DFT results

WC run on ZnCd2F6 [P-3m1, trigonal] (remark: doubtful) finished: directionally averaged hole effective mass (harmonic mean) = 3.688 m0
GLLB-SC run on PtSn3S8 [R-3m, rhombohedral] finished: directionally averaged hole effective mass (harmonic mean) = 1.466 m0
DFT-PBE run on Al2LuLaO6 [R3, rhombohedral], +0.5% biaxial strain in the (0001) plane (remark: doubtful) finished: directionally averaged hole effective mass (harmonic mean) = 0.982 m0
DFT-PBEsol run on ordered In0.2Al0.8P [R3m, rhombohedral] finished: directionally averaged hole effective mass (harmonic mean) = 0.361 m0